Simulation summary

Σ9 (221)[1-10] symmetric tilt grain boundary in CsCl-type RhAl; DFT (PBEsol) (remark: not checked against measurements); work of separation, W$_{sep}$: 3.36 J/m^2
bare Mo(110), reaction SiH3(NiPr2) → SiH3* + NiPr2* (SiH3(NiPr2) = (diisopropylamino)silane), 1.12 nm² cell; optB88-vdW//r2SCAN+rVV10 (remark: not checked against measurements); ΔE, separated reactants → adsorbed products: -2.75 eV
adsorbate-free GaP(001) in the 2×4 mixed-dimer structure, reaction Ga(CH3)3(g) → Ga(CH3)2* + CH3* (dissociative adsorption; Ga(CH3)2 goes to the P atom and CH3 to the Ga atom) at the two atoms of one dimer (bare Ga and bare P), 2.36 nm² surface cell; r2SCAN+rVV10 (remark: not checked against measurements); adsorption energy before reaction, E(adsorbed) − E(separated): -0.86 eV; overall reaction energy, from the separated reactants to the product: -1.40 eV
wurtzite BeO, substitutional zinc on the beryllium site (Zn$_\text{Be}$), isotropic average, with 1e20 neutral defects per cm³; PBEsol (partly with r2SCAN force constants) + T-matrix and Boltzmann transport (remark: the same calculation in r2SCAN missed its lab check); lattice thermal conductivity (T = 300 K, boundary mean free path Λ$_{b}$ = 20 nm): 45.5 W m-1 K-1; lattice thermal conductivity (T = 300 K, boundary mean free path Λ$_{b}$ = 100 nm): 97.9 W m-1 K-1; lattice thermal conductivity (T = 300 K, boundary mean free path Λ$_{b}$ = 1000 nm): 146 W m-1 K-1
W(110) (clean surface), surface W atom (bonded to 10 W, and to O and C of the adsorbate; level with the adsorbate-free surface's top heavy atom) beside reacted CoCp(CO)2 (split into C6H5CoO (on W) and CO (on W)), θ = 0.88 nm⁻²; r2SCAN ΔSCF on r2SCAN+rVV10 geometries (remark: its lab check passed, but had no case like this; other products may be lower); BE(W 4f7/2) relative to the Fermi edge with single-line experimental calibration: 31.48 eV; W 4f7/2 chemical shift referenced to the substrate's own W 4f7/2 line: 0.09 eV; initial-state contribution to the W 4f7/2 core-level shift relative to the substrate peak: 0.21 eV; relaxation contribution to the W 4f7/2 chemical shift with respect to the substrate peak: -0.12 eV
gaseous ReMe, name: methylrhenium; binary-encounter-Bethe (BEB) theory on Hartree-Fock orbitals with an ωB97M-V threshold (remark: not checked against measurements; Hartree-Fock's electronic state may differ from DFT's); rate coefficient for ionization by electron impact (Maxwell–Boltzmann distribution, k_BT_e = 2 eV): 8.2e-16 m³/s; rate coefficient for ionization by electron impact (Maxwell–Boltzmann distribution, k_BT_e = 3 eV): 4.3e-15 m³/s; rate coefficient for ionization by electron impact (Maxwell–Boltzmann distribution, k_BT_e = 5 eV): 2e-14 m³/s; rate coefficient for ionization by electron impact (Maxwell–Boltzmann distribution, k_BT_e = 10 eV): 8e-14 m³/s
wurtzite ZnO with 4.17% Li and 4.17% Sc on the cation sublattice, cell and ions relaxed to zero stress, single Zn$_{44}$Li$_{2}$Sc$_{2}$O$_{48}$ SQS cell; DFT (PBEsol) (remark: the same calculation in r2SCAN+rVV10 missed its lab check); high-frequency dielectric constant perpendicular to the c axis: 4.86; high-frequency relative permittivity ε$_{∞}$ along c: 4.94
InGaZnO$_{4}$ in a low-density amorphous state at 4.75 g/cm³, Zn atom (bonded to 4 O; 2.04 Å from the defect) at an O vacancy holding one H (charge +1; as H on metal; the missing O was bonded to 2 Ga and 1 Zn; nearest metals Zn at 2.0 Å, Ga at 2.5 Å, Ga at 3.3 Å, In at 3.6 Å and In at 3.7 Å); r2SCAN meta-GGA (remark: not checked against measurements; a learned potential made the glass; includes a lasting rearrangement of the glass; without the cell's charged background, about 0.2 eV higher per unit of positive charge; with the core hole its sign may differ); initial-state Zn 1s core-level binding energy shift relative to the Zn average in the defect-free film: 0.58 eV; initial-state Zn 1s core-level binding energy shift relative to the same atom in the defect-free structure: 0.43 eV